Compound & Functional & Remark & Reaction energy (each species adsorbed separately) [eV] \\
\hline
CCCHCO(ads) → CCHCC(ads) + O(ads) on the Cu(111) surface & rev-vdW-DF2 & not checked against measurements & 1.04 \\